| Crystal | Symmetry | System | Functional | Remark | Result |
|---|---|---|---|---|---|
| Cd₉Te₇Se₂ | P4̄m2 | - | HSE | - | calculated minimum direct energy gap 1.32 eV |
| CmBO₃ | R3̄c | - | r²SCAN | - | largest atomic magnetic moment 6.45 μB; saturation magnetic polarisation Js 0.00 T; energy gain of the FM state over the most stable alternative spin configuration -6 meV per magnetic atom |
| Pt2CuAl | I4/mmm | (112) surface | r2SCAN+rVV10 | - | γ_surf 1.98 J/m² |
| V₂WRe₄Al intermetallic | I4/mmm | (116) face | r²SCAN | - | work function φ 4.62 eV |
| Pr₂Co₃Ge₅ (praseodymium cobalt germanide) | Ibam | (010) face | r²SCAN | on (010), nearest to Co | activation barrier Ea for dissociative adsorption of H₂(g) calculated with the r2SCAN functional 0.59 eV; final-state energy for H₂ dissociation onto adjacent sites (r2SCAN) -0.05 eV |
| Zn5S3F4 | P21212 | - | DD-r2SCANH with spin-orbit coupling | - | minimum direct energy gap less the fundamental gap with the dielectric-dependent hybrid DD-r²SCANH 0.00 eV |
| ThZrBi intermetallic | I4/mmm | - | GGA-PBEsol | - | bulk elastic modulus 95 GPa |
| zirconium monosulfide | C2/m | - | r²SCAN | - | magnetization M 0.00 Bohr magnetons per atom |
| Co₃Rh₂Pd₄ intermetallic | Cmcm | - | r²SCAN | - | volume 13.6 Å3/atom |
| Zr₃Ta₆C₈ (zirconium tantalum carbide) | P3̄1m | - | r²SCAN | - | shear modulus 185 GPa; Young's modulus of elasticity 448 GPa |
| LiInF₄ (lithium indium fluoride) | Pbcn | - | HSE | - | calculated minimum direct energy gap 6.63 eV |
| Sn(TeO₃)₂ | Pa3̄ | - | evGW0 from r2SCAN | - | minimum direct band gap (evGW0) 6.47 eV |